Calculated properties

r2SCAN on r2SCAN+rVV10 geometries gives a slab model of the monoclinic HfO2 (010) surface (P21/c, free-standing, 6 cation layers) (surface cell: 2 × 1, adsorbates: none) (remark: not checked against measurements) a surface energy σ (mean of both faces) of 1.56 J/m2, an E − E(bulk monoclinic P21/c) of 428.4 meV per cation and an absolute vacuum-level difference between the two surfaces of 0.00 eV.